PET-OMAD-S (machine-learned potential) run on 2H-carborundum (P6₃mc), started as wurtzite finished: energy relative to the R3m phase = 4.96 meV/atom